Calculated properties

Compound	Symmetry	lab value	Theory	Remark	Formation enthalpy [eV per atom]
HfRuNiSi2	I-4m2	-	SCAN	doubtful: it includes the strain energy of another functional's geometry	-0.75
TiTaS<sub>2</sub>Se<sub>2</sub>	P3m1	-	DFT-LDA	doubtful: it includes the strain energy of another functional's geometry	-1.09
Rh3PtNi2Al6	P4mm	-	r²SCAN	-	-0.96
MoZrSiGe	Pmmm	-	r²SCAN	-	-0.20
Mg2PtHg	P63/mmc	-	PET-OMAD-S (machine-learned potential)	-	-0.44
ordered InSe<sub>0.5</sub>S<sub>0.5</sub>	P-6m2	-	PET-MAD-S 1.6+D3(BJ) (machine-learned potential)	-	-0.71
B2 PbTe	-	PbTe (Fm-3m): formation enthalpy -70.3 kJ/mol	GGA-PBE	-	-0.17
δ-WN	P-6m2	formation enthalpy -24.5 kJ/mol (δ, WC-type, 298 K)	r²SCAN	-	-0.16
AgLi<sub>3</sub>Nd<sub>2</sub>	R-3m	-	MACE-MPA-0 (machine-learned potential)	-	-0.03
α-GaN	-	formation enthalpy -37.7 kcal/mol, or -0.817 eV/atom (standard heat of formation extracted from N2 equilibrium pressure curve, equilibrium N2 pressure)	PBE+D3	-	-0.57
ordered W<sub>0.5</sub>Mo<sub>1.5</sub>NiPt	Pmm2	-	PET-OMat-S (machine-learned potential)	-	-0.15
RhCo	P-3m1	-	GGA-PBE	-	0.07